| Compound | Theory | Remark | φBn [eV] | φBp [eV] |
|---|---|---|---|---|
| rhombohedral Pd20Te7(10-11)/anosovite-type Ta3N5(001) contact | r²SCAN+rVV10 with HSE06 band edges | this method failed a lab check: a barrier's change between two metals on one substrate | 0.80 | 1.43 |
| monolayer MoSi2N4 on Sb(0001) | r²SCAN+rVV10 with HSE06 band edges | this method failed a lab check: a barrier's change between two contacts, against spectra | 0.595 | 1.782 |